First-principles data

Within r2SCAN with spin–orbit coupling, ZnPt4Fe3 (space group Pmmm, No. 47) is found to have a magnetocrystalline anisotropy energy per unit volume of 0.95 MJ/m³ and an anisotropy energy E_ani of 0.22 meV per magnetic atom.

Within r2SCAN meta-GGA, SnGa3Ni4La2 (space group P-4m2, No. 115) is found to have a calculated band gap of 0.0 eV.

BiAg5F8 (space group I-4m2, No. 119) was studied in r2SCAN meta-GGA, where its Pugh ratio (K/G) equals 8.84, its compressional wave velocity equals 3.58 km s⁻¹, its transverse elastic wave velocity vt equals 1.12 km s⁻¹, its average sound velocity equals 1.28 km s⁻¹, its Debye characteristic temperature equals 155 K and its minimum lattice thermal conductivity equals 0.54 W/m·K.

AgMg4(AsO4)3 (space group I-42d) was studied in r2SCAN meta-GGA, where its atomic volume equals 11 Å^3/atom.

AgCu2MnS4 (space group I-42m) was studied in r2SCAN meta-GGA, where its normalized volume derivative of the magnetic moment, (V/M)(dM/dV) equals 1.93 and its bulk modulus B equals 70.9 GPa.

Mo4Co5Na2O16Cl4 (space group P-1, No. 2) was studied in r2SCAN+U, where its 3d-projected electron count per Co site in the occupied bands equals 7.1, its normalized first moment of the occupied Co 3d projected density of states about the VBM equals -2.64 eV, its 4d-projected electron count per Mo site in the occupied bands equals 3.4, its normalized first moment of the occupied Mo 4d projected density of states about the VBM equals -4.80 eV, its 2p-projected electron count per O site in the occupied bands equals 4.9 and its normalized first moment of the occupied O 2p projected density of states about the VBM equals -3.35 eV.

Within r2SCAN meta-GGA, CdAg6F12 (space group R-3, No. 148) is found to have an average Bader volume per Ag atom of 16.8 Å3, an average Bader volume per Cd atom of 14.1 Å3 and an average Bader volume per F atom of 13.9 Å3.

Within r2SCAN with spin–orbit coupling, CoAsS (space group Pmn21) is found to have a magnitude of the valence-band spin splitting of 14 meV and a spin splitting of the conduction band of 0.00 meV.

Bi4Au3Gd3 (space group I-43d, No. 220) was studied in r2SCAN+rVV10, where its incompressibility equals 80 GPa.

Within r2SCAN+rVV10, Rb2LiSbCl6 (space group Fm-3m) is found to have a normalized first moment of the occupied Cl 3p projected density of states about the VBM of -2.48 eV.

Within r2SCAN shifted to the HSE06 gap, half-Heusler NiTbSb (remark: 4f levels left out) is found to have a refractive index in the long-wavelength limit of 4.00, an ion-clamped dielectric constant of 16.0, a n at 589 nm of 4.42, a photon energy hν at the 1 per micron onset of direct absorption of 1.54 eV, a calculated blueshift of the absorption onset from the bandgap of 1.08 eV and a photon energy hν at the 10 per micron onset of direct absorption of 1.58 eV.

Sc3BSb (space group Pm-3m) was studied in r2SCAN meta-GGA, where its bare plasma frequency ωpl equals 3.01 eV, its rms Fermi velocity ⟨v_F²⟩^(1/2) equals 3.62 ×10⁵ m/s and its figure of merit ρ0λ equals 20.4 ×10⁻¹⁶ Ω m².